{"formula": "amorphous InGaZnO4 cooled from the melt at 3 K/ps", "case": "O atom (bonded to 1 Ga and 2 Zn; 2.95 Å from the defect) at an O vacancy holding one H (charge +1; as H on metal; the missing O was bonded to 3 In; nearest metals In at 2.1 Å, In at 2.1 Å, In at 2.2 Å, Zn at 2.9 Å and Ga at 3.4 Å)", "xc": "r²SCAN", "remark": "not checked against measurements; a learned potential made the glass; without the cell's charged background, about 0.2 eV higher per unit of positive charge; with the core hole its sign may differ", "O 1s binding energy shift without final-state effects, relative to the O average in the defect-free film [eV]": -0.03, "initial-state O 1s core-level binding energy shift relative to the same atom in the defect-free structure [eV]": 0.26}